Compound & System & Functional & Remark & Valence band edge shift due to doping (lowest split component) [eV] & Spectral weight w of the lowest-lying state split from the VB edge [%] & Valence band edge shift due to doping (second split component from the bottom) [eV] & Spectral weight of the second-lowest sublevel of the split valence band edge [%] \\
\hline
InAlP2 (P-4m2) with Cd on 3.12% of the Al sites (3.4×10²⁰ cm⁻³) & ordered alloy, periodic array of neutral dopants, at the undoped r2SCAN lattice, no spin-orbit coupling & r2SCAN meta-GGA & not checked against measurements & -0.328 & 8 & 0.059 & 90 \\